Simulation summary

Formula & Symmetry & System & Theory & Result \\
\hline
WLaBO$_6$ & P2$_1$ & - & r²SCAN & shear elastic modulus 39.6 GPa; Young's modulus (Y) 106 GPa; Poisson coefficient 0.34; ρ 6.18 g/cm3; bulk modulus −V(∂P/∂V) 112 GPa; A$_U$ 0.70 \\
MgZnSn2 & P4/mmm & 119Sn Mössbauer spectrum & r²SCAN & tin isomer shift referenced to SnO$_2$ or CaSnO$_3$ 2.58 mm/s; quadrupole splitting (QS) at the Sn site -0.76 mm/s; principal component of the electric field gradient at the tin site 8.97 ×10²¹ V/m²; EFG asymmetry (Sn) 0.41 \\
Ba2MnAu3Sb4 & P-4m2 & - & r2SCAN+rVV10 & magnetic moment 0.00 μB/atom \\
Au$_3$Ag$_3$Mg$_{10}$ & P$\bar{6}$2m & - & r²SCAN & heat of formation -0.34 eV per atom \\
PdPTe & Pbcn & - & HSE & computed band gap 0.91 eV \\
Cu$_2$HfP$_2$ & P$\bar{3}$m1 & - & HSE & computed band gap 0.00 eV \\
SnRh$_8$Ge$_2$ & Immm & - & r²SCAN & Bader volume averaged over Rh sites 15.5 Å³; Bader volume averaged over Sn sites 13.9 Å³; Bader volume averaged over Ge sites 12.0 Å³ \\
Ag$_2$SbAsS$_4$ & Imma & - & r²SCAN & 4d-projected local density of states at the Fermi level per eV per silver atom 0.007; 5s-projected local density of states at the Fermi level per eV per antimony atom 0.013; 5p-projected local density of states at the Fermi level per eV per antimony atom 0.008; 4s-projected local density of states at the Fermi level per eV per arsenic atom 0.00; 4p-projected local density of states at the Fermi level per eV per arsenic atom 0.062; 3p-projected local density of states at the Fermi level per eV per sulfur atom 0.017 \\
C$_{17}$H$_{12}$Cl$_2$N$_2$O$_2$S$_2$ & P$\bar{1}$ & - & r2SCAN+rVV10 & Bader volume averaged over C sites 9.9 Å³; Bader volume averaged over H sites 6.0 Å³; Bader volume averaged over O sites 15.3 Å³; Bader volume averaged over N sites 13.9 Å³; Bader volume averaged over S sites 26.5 Å³; Bader volume averaged over Cl sites 29.1 Å³ \\
Rb4CuCd3F12 & I4/mmm & - & r2SCAN+U & atomic volume 16.3 Å³ per atom \\
GaAu$_4$Sr$_2$Ge$_3$ & P$\bar{4}$m2 & - & r²SCAN & atomic volume 21.4 Å³ per atom \\
In$_7$Pd$_2$Eu & I4/mmm & - & r²SCAN & nearest-neighbour bond length d(Pd–In) 2.74 Å; nearest-neighbour bond length d(Eu–In) 3.28 Å \\
CaY3Ag2 & Pmc21 & - & r²SCAN & average Ca Bader charge 1.28 e; average Y Bader charge 1.29 e; average Ag Bader charge -2.58 e \\
ZnCuPdSc & F$\bar{4}$3m & - & r²SCAN & 3d-projected local density of states at the Fermi level per eV per scandium atom 0.89; 4d-projected local density of states at the Fermi level per eV per palladium atom 0.16; 3d-projected local density of states at the Fermi level per eV per copper atom 0.093; 3d-projected local density of states at the Fermi level per eV per zinc atom 0.008 \\
ZnRu$_2$Mo & Fm$\bar{3}$m & - & r²SCAN & volume-specific absorption cross-section σ$_{abs}$/V of a small sphere in H₂O (400–700 nm) 4.8 μm²/μm³; volume-specific absorption cross-section σ$_{abs}$/V of a small sphere in H₂O (700–1350 nm) 1.7 μm²/μm³ \\
ordered SnSe$_{0.5}$S$_{0.5}$ & Pmn2$_1$ & - & r2SCAN+rVV10 shifted to the HSE06 gap & refractive index at 589 nm for light polarized along a 5.10; refractive index at 589 nm for light polarized along b 5.52; real part of the refractive index for E ∥ c at 589 nm 4.40 \\